First-principles data

With DFT (r2SCAN), we obtain for the (001) surface of NbAu (P4/nmm, no. 129) a work function of 4.80 eV.
With DFT (r2SCAN), we obtain for the (211) surface of Dy2InGe2 (P4/mbm, no. 127) a work function of 3.91 eV.
With DFT (r2SCAN), we obtain for the (10-10) surface of π-Mg3FeAl9Si5 (spin-paired calculation) a work function of 3.87 eV.
Calculations on the (211) surface of Pr2ScSi2 (P4/mbm, no. 127) with DFT (r2SCAN) yield a work function of 3.21 eV.
Calculations on the (101) surface of Ta5Ni (C2/m) (no spin) with DFT (r2SCAN) yield a work function of 4.59 eV.
Calculations on the (102) surface of FeCo2 (P4/mmm, no. 123) with DFT (r2SCAN) yield a work function of 4.47 eV.
With r2SCAN+rVV10, we obtain for the (2-1-13) surface of Pd20Sb7 (R-3) a work function of 4.81 eV.
With r2SCAN+rVV10, we obtain for the (11-26) surface of Mg2RhCu3 (R-3m, no. 166) a work function of 4.08 eV.
Calculations on the (110) surface of Au6InAl2 (I4/mmm, no. 139) with r2SCAN+rVV10 yield a work function of 4.82 eV.
With DFT (r2SCAN), we obtain for the (100) surface of Sc3Ni2 (P4/mbm, no. 127) (spin-paired calculation) a work function of 3.28 eV.
With DFT (r2SCAN), we obtain for the (103) surface of Fe5Ni4 (I4/mmm, no. 139) a work function of 4.28 eV.
Calculations on the (001) surface of Am2CoAl4Ge2 (I4/mmm) with DFT (r2SCAN) yield a work function of 2.74 eV.
With DFT (r2SCAN), we obtain for the (011) surface of La2Pd5Cu5 (Cmmm, no. 65) a work function of 4.06 eV.
Calculations on the (001) surface of α-Sr2VO4 (I4/mmm, no. 139) with DFT (r2SCAN) yield a work function of 1.98 eV.
Calculations on the (112) surface of PbPo2 (I4/mcm, no. 140) with r2SCAN+rVV10 yield a work function of 4.23 eV.
With DFT (r2SCAN), we obtain for the (001) surface of Dy3SiS2 (Immm, no. 71) a work function of 2.39 eV.